r2SCAN meta-GGA gives TaFe4B2 (Cmmm, No. 65) a μ_0M_s of 1.48 T and a spin polarization of the density of states at the Fermi level of 17 %.
r²SCAN+U gives GaCrTiO6 (P4_2nm, No. 102) a μ_0M_s of 0.13 T.
r2SCAN meta-GGA gives ZrNi9Zn2 (R-3m, No. 166) a μ_0M_s of 0.23 T and a spin polarization of the density of states at the Fermi level of -53 %.
r2SCAN meta-GGA gives NiRuRh2 (P4/mmm, No. 123) a μ_0M_s of 0.26 T and a spin polarization of the density of states at the Fermi level of -32 %.
r2SCAN meta-GGA predicts that Cs2TlF6 (Fm-3m, No. 225) has a μ_0M_s of 0.060 T and a spin polarization of the density of states at the Fermi level of -100 %.
r2SCAN meta-GGA gives Sc2InIrO8 (Cmmm) a μ_0M_s of 0.16 T and a spin polarization of the density of states at the Fermi level of 97 %.
r2SCAN meta-GGA predicts that Sc2Ni9In (R-3m, No. 166) has a μ_0M_s of 0.15 T and a spin polarization of the density of states at the Fermi level of -44 %.
r²SCAN+rVV10 gives Ba2Bi (Pnma, No. 62) a μ_0M_s of 0.088 T and a spin polarization of the density of states at the Fermi level of 35 %.